| crystal | symmetry | system | theory | remark | result |
|---|---|---|---|---|---|
| 2H-MoSe2 | - | Pb replacing Mo | r2SCAN+rVV10 with HSE06 band edges | such peaks were too low in GaN | PL band maximum ħω_max for radiative capture of a CBM electron in charge state 0 0.81 eV |
| MgSe4Zn3 | P-43m | N replacing Se, chemically ordered alloy | r2SCAN with HSE06 band edges + a polaron self-interaction correction | such peaks were too low in GaN; this method missed its lab check on levels | PL band maximum ħω_max for radiative capture of a CBM electron in charge state 0 1.61 eV |
| YAG (Al5O12Y3) | - | vanadium replacing Y | r2SCAN with HSE06 band edges | such peaks were too low in GaN; this method missed its lab check on levels | PL band maximum ħω_max for radiative capture of a CBM electron in charge state +1 3.09 eV |
| rhombohedral LiNbO3 | R3c | Se replacing O | r2SCAN with HSE06 band edges | such peaks were too low in GaN | E_em (radiative h⁺ capture, initial charge 0) 1.69 eV |
| Pb2ZrTiO6 | R3m | vanadium (V, which isn't a vacancy) on Ti's site | r2SCAN with HSE06 band edges | such peaks were too low in GaN; this method missed its lab check on levels | E_em (radiative h⁺ capture, initial charge 0) 1.11 eV |
| ordered inverse spinel O4SnZn2 | P4122 | Ir replacing Zn, 4a site, CN = 6 (O), d_avg = 2.13 Å | r2SCAN with HSE06 band edges | such peaks were too low in GaN | PL band maximum ħω_max for radiative capture of a CBM electron in charge state +2 1.11 eV |
| cristobalite-like GeSe2 | I-42d | interstitial W | r2SCAN+rVV10 with HSE06 band edges | a lower state may be missing; such peaks were too low in GaN | E_em (radiative h⁺ capture, initial charge 0) 1.04 eV |
| alpha-quartz GeO2 | P3121 | interstitial Pd | r2SCAN with HSE06 band edges | a lower state may be missing; an unsure finite-size correction; such peaks were too low in GaN | PL band maximum ħω_max for radiative capture of a CBM electron in charge state +2 2.20 eV |
| HfO4Zr | P-1 | Ag replacing Hf, chemically ordered alloy | r2SCAN with HSE06 band edges | such peaks were too low in GaN | E_em (radiative h⁺ capture, initial charge -3) 2.04 eV |